Computed values

Compound  Case  Functional  Remark  Result
4H-silicon carbide  Ru interstitial, M_tot = 1 μ_B at q = -1, M_tot = 0 μ_B at q = -2  HSE06 + one-dimensional multiphonon theory  the carrier changes its orbital on the way; such values missed their lab check badly, and real capture can be far faster  direct multiphonon capture cross-section at 300 K (electron capture at charge -1) 1e-16 cm²; direct multiphonon capture cross-section at 150 K (electron capture at charge -1) 2.7e-17 cm²; direct multiphonon capture cross-section at 450 K (electron capture at charge -1) 1.8e-16 cm²; direct multiphonon capture coefficient at 300 K (electron capture at charge -1) 2e-09 cm³/s; activation energy of the capture cross-section near 300 K (electron capture at charge -1) 0.04 eV
ferroelectric orthorhombic hafnium oxide  substitutional N impurity at the O site, at the O site with 3 Hf neighbors (average distance 2.10 Å), spin moment 0 μB in the +1 charge state and 1 μB in the 0 charge state  DD-r2SCAN + one-dimensional multiphonon theory with HSE06 coupling  a lower electronic state was found; the carrier changes its orbital on the way; one vibration describes it poorly; such values missed their lab check badly, and real capture can be far faster  direct multiphonon capture cross-section at 300 K (hole capture at charge 0) 5.4e-15 cm²